Simulation summary

When monoclinic CaSr₃BaO₅ (space group Cm) is calculated with GGA-PBEsol (remark: doubtful: the cell and its end members may not have kept one structure), the mixing energy relative to Sr₄CaO₅ and Ba₄CaO₅ in the I4/m structure is 17.25 meV atom⁻¹.